Computed values

Compound & Symmetry & System & Functional & Remark & Computed Eg^dir [eV] \\
\hline
CaZnP & C2/m, monoclinic & uniaxially strained by +1% along [010] & r2SCAN+rVV10 & - & 0.955 \\
ordered Cs₀.₄Li₀.₆At & C2/m, monoclinic & +2.4% equibiaxial strain in (100) & optB88-vdW & - & 2.956 \\
Ca2HgSi & Fm-3m & - & r2SCAN-L & doubtful: the gap is so narrow that the bands may be crossed or inverted & 0.093 \\
ordered Sn₀.₄Si₀.₆ & C2/m, monoclinic & - & PBEsol & - & 0.193 \\